When triclinic Bi₄V₂O₁₁ (space group P1̄, triclinic) is calculated with SG4, the calculated widest DOS gap near the Fermi level E_F is 2.391 eV and the calculated ε(lowest unoccupied) − ε(highest occupied) is 2.391 eV.

When CdGeP₂ chalcopyrite is calculated with r²SCAN+rVV10, the calculated widest DOS gap near the Fermi level E_F is 1.251 eV and the calculated ε(lowest unoccupied) − ε(highest occupied) is 1.251 eV. As measured, it has a band gap of 1.8 eV (chalcopyrite, 298 K).

When a Pd substitutional on vanadium (Pd_V) in orthorhombic InVO₄ (on 1 of 6 sublattice sites) is calculated with r²SCAN+D3(BJ)-ATM (remark: doubtful), the calculated widest DOS gap near the Fermi level E_F is 1.140 eV.

We ran TASK on a neutral Ge vacancy (V_Ge) in rhombohedral Sn₂Ge₃SiN₈ (space group R3m, rhombohedral) (supercell size: 28 atoms) and found that its calculated widest DOS gap near the Fermi level E_F is 0.771 eV and its calculated ε(lowest unoccupied) − ε(highest occupied) is 0.000 eV.

We ran PBE0 on a Rh substitutional on Si (Rh_Si) in chalcopyrite-type ZnSiP₂ (on 1 of 8 sublattice sites) and found that its calculated widest DOS gap near the Fermi level E_F is 0.490 eV, its calculated ε(lowest unoccupied) − ε(highest occupied) is 0.000 eV, its total spin moment per cell is 1 μB and its largest single-site spin moment (m_max) is 0.421 μB. In the lab, undoped ZnSiP2 (chalcopyrite, I-42d) shows a band gap of 2.07 eV (298 K, pseudodirect, possibly indirect).

We ran HSE06 on a neutral Cd-on-Cu antisite (site 1 of 2) in Cu2CdIn2Se5 (space group P1) (30-atom cell) and found that its calculated widest DOS gap near the Fermi level E_F is 0.637 eV and its calculated ε(lowest unoccupied) − ε(highest occupied) is 0.000 eV.

We ran HSE06 on In substituting for Sn in Zn2SnSe4 (space group I-42m) (1 in 5) and found that its calculated widest DOS gap near the Fermi level E_F is 1.997 eV.

When tetragonal InGaAsSb (space group P4̄m2, tetragonal) is calculated with HSE06, the calculated widest DOS gap near the Fermi level E_F is 0.234 eV and the calculated ε(lowest unoccupied) − ε(highest occupied) is 0.234 eV.

When Sn substituting for Ge in GeSi11 (space group C222) (1 in 4) is calculated with HSE06, the calculated widest DOS gap near the Fermi level E_F is 1.086 eV and the calculated ε(lowest unoccupied) − ε(highest occupied) is 1.086 eV.

We ran HSEsol on neutral In on the K site (In_K) in monoclinic K₂NaInAs₂ (space group C2/c, monoclinic) (supercell size: 24 atoms) and found that its calculated widest DOS gap near the Fermi level E_F is 1.320 eV and its calculated ε(lowest unoccupied) − ε(highest occupied) is 1.320 eV.

When Hg3STe2 (space group C2) is calculated with mBEEF, the calculated widest DOS gap near the Fermi level E_F is 1.070 eV and the calculated ε(lowest unoccupied) − ε(highest occupied) is 1.070 eV.

When trigonal InGa₂AlSe₄ (space group P3m1, trigonal) is calculated with DD-r²SCANH, the calculated widest DOS gap near the Fermi level E_F is 1.900 eV and the calculated ε(lowest unoccupied) − ε(highest occupied) is 1.900 eV.